r2SCAN+rVV10 predicts that the band of the O-H stretch of hydrogen-bonded OH bonded to Si (one mode per cell) at the reacting site before the step O-Ru(C5H5)* + HCOOH → O-Ru(O2CH)* + CpH (earlier: RuCp2 binds at O-H and loses Cp as CpH) on α-cristobalite SiO2(101) with 4.9 single silanols per nm² (1.6 nm² cell) (remark: such values missed their lab check in r2SCAN+rVV10; rough for a hydrogen-bonded group) has a fundamental frequency in the Morse oscillator model of 3307 cm-1.